Calculations on silver diffusing along a symmetric Σ3 (111)[1-10] tilt grain boundary in BCC molybdenum with RPBE (remark: the same calculation in r2SCAN missed its lab check) yield an energy of substitutional Ag relative to the lowest-energy Ag configuration there of 0.00 eV, an energy of the Ag_Mo–v_Mo pair above the most favourable Ag configuration there of 0.86 eV and a relative stability of the Ag interstitial/interstitialcy (energy above the lowest-energy Ag state there) of 1.02 eV.
Calculations on Ag diffusion along the coincidence interface of Cu(111) with two sheets of graphene (matched at 12:13 surface cells, rotated by 16.1°, graphene strained by -1.5% and -1.5%) with RPBE+D4 (remark: the same calculation in r2SCAN missed its lab check; an idealized interface) yield an energy of substitutional Ag relative to the lowest-energy Ag configuration there of 0.00 eV and an energy of the Ag_Cu–v_Cu pair above the most favourable Ag configuration there of 0.98 eV.
Calculations on Ag diffusion along the fcc-Cu (001) Σ5 twist grain boundary with DFT-PBEsol (remark: the same calculation in r2SCAN missed its lab check) yield an energy of substitutional Ag relative to the lowest-energy Ag configuration there of 0.00 eV, an energy of the Ag_Cu–v_Cu pair above the most favourable Ag configuration there of 0.53 eV and a relative stability of the Ag interstitial/interstitialcy (energy above the lowest-energy Ag state there) of 0.69 eV.